At the GGA-PBEsol level, Al2AsSb (P3m1) shows an incompressibility of 61 GPa.
According to LDA+SOC, trigonal TaZrCN (P3m1) ([1-100] axis strained uniaxially by +2.4%) has a density of states N(E) averaged over approximately E<sub>F</sub> ± 0.2 eV of 0.699 states/eV per atom and a mean magnitude of the group velocity on the Fermi surface of 2.981 10⁵ m/s.
At the revPBE level, WFe (Cmmm) (+1% uniaxial strain along [001]) shows a density of states N(E) averaged over approximately E<sub>F</sub> ± 0.4 eV of 0.733 states/eV per atom and a largest single-site spin moment (m<sub>max</sub>) of 2.081 μB.
At the GFN1-xTB (tight binding) level, In2Ga3AlN6 (Pm) shows a cell volume per atom of 14.2 A^3/atom.
According to HSE06@PBE, orthorhombic K<sub>2</sub>GeAs<sub>2</sub> (Ibam) has a calculated band gap E<sub>g</sub> of 1.49 eV.
At the GGA-PBEsol level, Fe2PtNi9 (P4/mmm) shows a density of states N(E) averaged over approximately E<sub>F</sub> ± 0.4 eV of 1.073 states/eV per atom, a spin polarisation in the vicinity of the Fermi level of -50.63 % and a largest single-site spin moment (m<sub>max</sub>) of 2.805 μB.
According to LDA, hexagonal TaMoS<sub>2</sub>Te<sub>2</sub> (P-6m2) ([0001] axis strained uniaxially by -0.8%) has a density of states N(E) averaged over approximately E<sub>F</sub> ± 0.2 eV of 0.647 states/eV per atom, a strain energy per atom of 0.420 meV per atom and a σ<sub>uniaxial</sub> (tensile > 0) of -0.495 GPa.
At the GGA-PBEsol level, cubic In<sub>4</sub>SbAs<sub>3</sub> (P-43m) (shear strain of +3.38% between the [110] and [001] directions) shows a strain energy per atom of 3.038 meV per atom and a τ<sub>shear</sub> of 1.030 GPa.
According to GGA-PBEsol, ZnGa4 (Ccce) has a density of states N(E) averaged over approximately E<sub>F</sub> ± 0.4 eV of 0.353 states/eV per atom.
At the GGA-PBE level, alpha-molybdenum disilicide (P = 6 GPa) shows a calculated band gap E<sub>g</sub> of 0.00 eV.
According to GGA-PBE, orthorhombic LiGaAsCl (I2<sub>1</sub>2<sub>1</sub>2<sub>1</sub>) ((010) in-plane biaxial strain of +2%, no out-of-plane cell relaxation) has a calculated minimum direct band gap of 1.272 eV.
According to TPSS, Sn2CGe (Pmn21) has a density of states N(E) averaged over approximately E<sub>F</sub> ± 0.2 eV of 0.083 states/eV per atom.
According to HSE06@PBE, rhombohedral potassium yttrium tetrafluoride (R-3m) has a calculated minimum direct band gap of 9.252 eV.
According to GGA-PBE, Mg3Cd3Zn2O8 (Pmm2) (+3% biaxial strain in the (001) plane, other dimensions held) has a calculated minimum direct band gap of 0.738 eV.
According to GGA-PBE, Cd3Mg2Se4Te (Cm) has a cell volume per atom of 29.9 A^3/atom.
At the LDA level, BaSn2O3 (P4/nmm) shows a cell volume per atom of 20.5 A^3/atom.